DFT results

With r²SCAN, we obtain for Al₄Ag₅Zn₃ (Cm) a density of states within about 0.4 eV of the Fermi level of 0.187 states/eV per atom, a shear modulus (Hill average) of 48.68 GPa, a Young's modulus (Hill average) of 125.9 GPa, a highest zone-centre vibration of the computed cell of 271.9 cm⁻¹, a Poisson's ratio (Hill average) of 0.293 and a longitudinal speed of sound in a polycrystal of 4.747 km/s.

With SG4, we obtain for Nb8NiRu3 (C2/m) a density of states within about 0.4 eV of the Fermi level of 0.978 states/eV per atom.